Compound & System & Method & Remark & Lattice thermal conductivity κ_L at 300 K for a boundary mean free path of 20 nm [W/(m·K)] & Lattice thermal conductivity κ_L at 300 K for a boundary mean free path of 100 nm [W/(m·K)] & Lattice thermal conductivity κ_L at 300 K for a boundary mean free path of 1000 nm [W/(m·K)] \\
\hline
4H-silicon carbide & Ga replacing C, 4H phase, C h-site, charge state 0, spin moment 1 μ_B per defect, defect density 1e20 cm^-3, averaged over crystal directions & HSE06 (partly with r²SCAN force constants) + T-matrix and Boltzmann transport & the same calculation in r2SCAN missed its lab check; leaves out scattering by the defect's spin or reorientation; rough, as its electronic state depends on the k-points & 22.3 & 41.2 & 61.2 \\